## W3MoTe7Se (Pm)
DFT (PBE) results
remark: doubtful: it includes the strain energy of another functional's geometry
formation energy referenced to the Pm phases of W3MoTe8 and W3MoSe8: 21.22 meV atom⁻¹